Computed values

Q: What does harmonic transition-state theory on r2SCAN+rVV10//rev-vdW-DF2 give for the reaction Ru(acac)2(CO)* → Ru(acac)(CO)* + acac* on Ru(10-15) (acac: acetylacetonate) (remark: the same calculation in rev-vdW-DF2 missed its lab check on barriers; the barrier may be far too high, as the path may not begin at the reactant's lowest pose; no saddle, and the path may rise further)?
A: The base-10 logarithm of the forward reaction rate constant in s⁻¹ at 200 °C is 8.9, the base-10 logarithm of the forward reaction rate constant in s⁻¹ at 300 °C is 9.3, the base-10 logarithm of the forward reaction rate constant in s⁻¹ at 400 °C is 9.7 and the log₁₀(k_−1/s⁻¹), reverse step, per site with θ = 1 for each reacting adsorbate, T = 300 °C is 1.4.

Q: What does harmonic transition-state theory on r2SCAN+rVV10//rev-vdW-DF2 give for the reaction CHCHCHCHC* → CHCHCH* + CHC* on Al/Ni-terminated NiAl(110) (remark: the same calculation in rev-vdW-DF2 missed its lab check on barriers)?
A: The base-10 logarithm of the forward reaction rate constant in s⁻¹ at 200 °C is 0.1, the base-10 logarithm of the forward reaction rate constant in s⁻¹ at 300 °C is 2.3, the base-10 logarithm of the forward reaction rate constant in s⁻¹ at 400 °C is 3.9 and the log₁₀(k_−1/s⁻¹), reverse step, per site with θ = 1 for each reacting adsorbate, T = 300 °C is 5.7.

Task: estimate the harmonic transition-state theory on optB88-vdW//rev-vdW-DF2 result for the formation of Al(C₂H₅)* and N(CH₃)₂* from Al(N(CH₃)₂)(C₂H₅)* on the Al-terminated γ-TiAl(110) slab (remark: the same calculation in rev-vdW-DF2 missed its lab check on barriers).
Answer: base-10 logarithm of the forward reaction rate constant in s⁻¹ at 200 °C 6.0, base-10 logarithm of the forward reaction rate constant in s⁻¹ at 300 °C 7.3, base-10 logarithm of the forward reaction rate constant in s⁻¹ at 400 °C 8.3 and log₁₀(k_−1/s⁻¹), reverse step, per site with θ = 1 for each reacting adsorbate, T = 300 °C 8.8

Q: What does harmonic transition-state theory on r2SCAN+rVV10//rev-vdW-DF2 give for the bond-breaking step MoCl₅* → MoCl₄* + Cl* on oxygen-precovered molybdenum (110), 6.2 O nm⁻² (lateral cell area: 1.12 nm²) (remark: the same calculation in rev-vdW-DF2 missed its lab check on clean surfaces' barriers; the layer rearranges into a higher form than its reference, and a lower one may exist; it may split as it lands; the saddle has no imaginary mode on a rigid slab; may be too fast, as any rise to the separated fragments isn't counted)?
A: The base-10 logarithm of the forward reaction rate constant in s⁻¹ at 200 °C is 11.8, the base-10 logarithm of the forward reaction rate constant in s⁻¹ at 300 °C is 11.9 and the base-10 logarithm of the forward reaction rate constant in s⁻¹ at 400 °C is 12.0.

Q: What does harmonic transition-state theory on RPBE//rev-vdW-DF2 give for the reaction SiClCH3* → SiCH3* + Cl* on Co/Si-terminated CoSi(100)?
A: The base-10 logarithm of the forward reaction rate constant in s⁻¹ at 200 °C is 11.0, the base-10 logarithm of the forward reaction rate constant in s⁻¹ at 300 °C is 11.3, the base-10 logarithm of the forward reaction rate constant in s⁻¹ at 400 °C is 11.6 and the log₁₀(k_−1/s⁻¹), reverse step, per site with θ = 1 for each reacting adsorbate, T = 300 °C is 11.3.

Q: What does harmonic transition-state theory on rev-vdW-DF2 give for the reaction Ir(Me-amd)(CO)* → Ir(CO)* + Me-amd* on Ir(111) (Me-amd: N,N'-dimethylacetamidinate) (remark: this method missed its lab check on barriers)?
A: The base-10 logarithm of the forward reaction rate constant in s⁻¹ at 200 °C is 11.0, the base-10 logarithm of the forward reaction rate constant in s⁻¹ at 300 °C is 11.5, the base-10 logarithm of the forward reaction rate constant in s⁻¹ at 400 °C is 11.8 and the log₁₀(k_−1/s⁻¹), reverse step, per site with θ = 1 for each reacting adsorbate, T = 300 °C is 11.9.

Q: What does harmonic transition-state theory on RPBE//rev-vdW-DF2 give for the elementary step HCHO* → CH₂* + O* at the N/Ti-terminated (100) surface of TiN (remark: the barrier may be too low, as DFT didn't follow the whole path)?
A: The base-10 logarithm of the forward reaction rate constant in s⁻¹ at 200 °C is 4.3, the base-10 logarithm of the forward reaction rate constant in s⁻¹ at 300 °C is 5.9, the base-10 logarithm of the forward reaction rate constant in s⁻¹ at 400 °C is 7.0, the log₁₀(k_−1/s⁻¹), reverse step, per site with θ = 1 for each reacting adsorbate, T = 300 °C is 6.7 and the log10 of the probability of reaction per surface impingement from the gas at 300 °C is -5.7.

Q: What does harmonic transition-state theory on r2SCAN+rVV10//rev-vdW-DF2 give for Al(C₂H₅)₂Br_ads → Al(C₂H₅)₂_ads + Br_ads on aluminum-terminated Al₃Ta(110) (remark: the same calculation in rev-vdW-DF2 missed its lab check on barriers)?
A: The base-10 logarithm of the forward reaction rate constant in s⁻¹ at 200 °C is 7.9, the base-10 logarithm of the forward reaction rate constant in s⁻¹ at 300 °C is 8.7, the base-10 logarithm of the forward reaction rate constant in s⁻¹ at 400 °C is 9.3, the log₁₀(k_−1/s⁻¹), reverse step, per site with θ = 1 for each reacting adsorbate, T = 300 °C is 11.9 and the log10 of the probability of reaction per surface impingement from the gas at 300 °C is 0.0.

Q: What does harmonic transition-state theory on RPBE//rev-vdW-DF2 give for HCO(ad) → CH(ad) + O(ad) on β-Mo₂N(001) (Mo/N-terminated)?
A: The base-10 logarithm of the forward reaction rate constant in s⁻¹ at 200 °C is 2.5, the base-10 logarithm of the forward reaction rate constant in s⁻¹ at 300 °C is 4.4, the base-10 logarithm of the forward reaction rate constant in s⁻¹ at 400 °C is 5.8 and the log₁₀(k_−1/s⁻¹), reverse step, per site with θ = 1 for each reacting adsorbate, T = 300 °C is -4.6.

Task: estimate the harmonic transition-state theory on optB88-vdW//rev-vdW-DF2 result for SiCl₃I_ads → SiCl₃_ads + I_ads on silicon-terminated NbSi₂(10-12) (remark: the same calculation in rev-vdW-DF2 missed its lab check on barriers).
Answer: base-10 logarithm of the forward reaction rate constant in s⁻¹ at 200 °C 10.2, base-10 logarithm of the forward reaction rate constant in s⁻¹ at 300 °C 10.6, base-10 logarithm of the forward reaction rate constant in s⁻¹ at 400 °C 10.9, log₁₀(k_−1/s⁻¹), reverse step, per site with θ = 1 for each reacting adsorbate, T = 300 °C -1.1 and log10 of the probability of reaction per surface impingement from the gas at 300 °C -0.9

Q: What does harmonic transition-state theory on r2SCAN+rVV10//rev-vdW-DF2 give for the reaction SiH2N(CH3)2* → SiHN(CH3)2* + H* on Si-terminated CoSi2(111) (remark: the same calculation in rev-vdW-DF2 missed its lab check on barriers)?
A: The base-10 logarithm of the forward reaction rate constant in s⁻¹ at 200 °C is 7.8, the base-10 logarithm of the forward reaction rate constant in s⁻¹ at 300 °C is 8.7, the base-10 logarithm of the forward reaction rate constant in s⁻¹ at 400 °C is 9.4 and the log₁₀(k_−1/s⁻¹), reverse step, per site with θ = 1 for each reacting adsorbate, T = 300 °C is 7.6.

Task: estimate the harmonic transition-state theory on rev-vdW-DF2 result for the elementary step SiFCH₃* → SiCH₃* + F* at the Ni/Si-terminated (111) surface of NiSi (remark: this method missed its lab check on barriers).
Answer: base-10 logarithm of the forward reaction rate constant in s⁻¹ at 200 °C 7.5, base-10 logarithm of the forward reaction rate constant in s⁻¹ at 300 °C 8.4, base-10 logarithm of the forward reaction rate constant in s⁻¹ at 400 °C 9.0 and log₁₀(k_−1/s⁻¹), reverse step, per site with θ = 1 for each reacting adsorbate, T = 300 °C 1.1

Q: What does harmonic transition-state theory on rev-vdW-DF2 give for CH₃C(CH)NC(CH₃)(O)O* → CH₃C(CH)NC(CH₃)O* + O* on Cu(111) (remark: this method missed its lab check on barriers)?
A: The base-10 logarithm of the forward reaction rate constant in s⁻¹ at 200 °C is 11.1, the base-10 logarithm of the forward reaction rate constant in s⁻¹ at 300 °C is 11.4, the base-10 logarithm of the forward reaction rate constant in s⁻¹ at 400 °C is 11.7 and the log₁₀(k_−1/s⁻¹), reverse step, per site with θ = 1 for each reacting adsorbate, T = 300 °C is 4.8.

Q: What does harmonic transition-state theory on r2SCAN+rVV10//rev-vdW-DF2 give for the reaction Hf(NH2)I* → Hf(NH)I* + H* on Hf/N-terminated HfN(100) (remark: the same calculation in rev-vdW-DF2 missed its lab check on barriers; the program warned about an electronic state; the barrier may be too low, as DFT didn't follow the whole path)?
A: The base-10 logarithm of the forward reaction rate constant in s⁻¹ at 200 °C is 5.9, the base-10 logarithm of the forward reaction rate constant in s⁻¹ at 300 °C is 7.1, the base-10 logarithm of the forward reaction rate constant in s⁻¹ at 400 °C is 8.0 and the log₁₀(k_−1/s⁻¹), reverse step, per site with θ = 1 for each reacting adsorbate, T = 300 °C is 0.7.

Q: What does harmonic transition-state theory on r2SCAN+rVV10//rev-vdW-DF2 give for CH₂CHC(O)CHCC* → CHCHC(O)CHCC* + H* on Rh(211) (remark: the same calculation in rev-vdW-DF2 missed its lab check on barriers; the slab's lower magnetic state isn't used)?
A: The base-10 logarithm of the forward reaction rate constant in s⁻¹ at 200 °C is 8.7, the base-10 logarithm of the forward reaction rate constant in s⁻¹ at 300 °C is 9.5, the base-10 logarithm of the forward reaction rate constant in s⁻¹ at 400 °C is 10.0 and the log₁₀(k_−1/s⁻¹), reverse step, per site with θ = 1 for each reacting adsorbate, T = 300 °C is 8.9.

Task: estimate the harmonic transition-state theory on r2SCAN+rVV10//rev-vdW-DF2 result for the cyclo[CH(SiCl)CHCHCHCH](ad) → C5H5(ad) + SiCl(ad) step on the Si termination of hexagonal MoSi₂(10-11) (remark: the same calculation in rev-vdW-DF2 missed its lab check on barriers).
Answer: base-10 logarithm of the forward reaction rate constant in s⁻¹ at 200 °C 3.3, base-10 logarithm of the forward reaction rate constant in s⁻¹ at 300 °C 5.1, base-10 logarithm of the forward reaction rate constant in s⁻¹ at 400 °C 6.4 and log₁₀(k_−1/s⁻¹), reverse step, per site with θ = 1 for each reacting adsorbate, T = 300 °C 6.8

Q: What does harmonic transition-state theory on rev-vdW-DF2 give for the reaction CH3CHCH2* → CH3CHCH* + H* on Si-terminated C54-TiSi2(111) (remark: this method missed its lab check on barriers)?
A: The base-10 logarithm of the forward reaction rate constant in s⁻¹ at 200 °C is 7.0, the base-10 logarithm of the forward reaction rate constant in s⁻¹ at 300 °C is 8.1, the base-10 logarithm of the forward reaction rate constant in s⁻¹ at 400 °C is 8.9, the log₁₀(k_−1/s⁻¹), reverse step, per site with θ = 1 for each reacting adsorbate, T = 300 °C is 6.9 and the log10 of the probability of reaction per surface impingement from the gas at 300 °C is -3.7.

Q: What does harmonic transition-state theory on rev-vdW-DF2 give for Al(N(CH₃)₂)2Cl → Al(N(CH₃)₂)2 + Cl (all species adsorbed, RuAl(100), Al termination) (remark: this method missed its lab check on barriers)?
A: The base-10 logarithm of the forward reaction rate constant in s⁻¹ at 200 °C is 6.2, the base-10 logarithm of the forward reaction rate constant in s⁻¹ at 300 °C is 7.4, the base-10 logarithm of the forward reaction rate constant in s⁻¹ at 400 °C is 8.3, the log₁₀(k_−1/s⁻¹), reverse step, per site with θ = 1 for each reacting adsorbate, T = 300 °C is 11.0 and the log10 of the probability of reaction per surface impingement from the gas at 300 °C is 0.0.

Q: What does harmonic transition-state theory on rev-vdW-DF2 give for the reaction Al(N(CH3)2)(Me-amd)* → Al(N(CH3)2)* + Me-amd* on Al/Co-terminated CoAl(110) (Me-amd: N,N'-dimethylacetamidinate) (remark: this method missed its lab check on barriers)?
A: The base-10 logarithm of the forward reaction rate constant in s⁻¹ at 200 °C is 5.9, the base-10 logarithm of the forward reaction rate constant in s⁻¹ at 300 °C is 6.9, the base-10 logarithm of the forward reaction rate constant in s⁻¹ at 400 °C is 7.7 and the log₁₀(k_−1/s⁻¹), reverse step, per site with θ = 1 for each reacting adsorbate, T = 300 °C is 8.7.

Q: What does harmonic transition-state theory on rev-vdW-DF2 give for SiH₃Cl* dissociation to SiH₂Cl* + H* on Ni-terminated δ-Ni₂Si(100) (cell axes ordered b < a < c) (remark: this method missed its lab check on barriers; it probably has a faster way to split)?
A: The base-10 logarithm of the forward reaction rate constant in s⁻¹ at 200 °C is 12.9, the base-10 logarithm of the forward reaction rate constant in s⁻¹ at 300 °C is 13.0, the base-10 logarithm of the forward reaction rate constant in s⁻¹ at 400 °C is 13.0, the log₁₀(k_−1/s⁻¹), reverse step, per site with θ = 1 for each reacting adsorbate, T = 300 °C is 9.3 and the log10 of the probability of reaction per surface impingement from the gas at 300 °C is 0.0.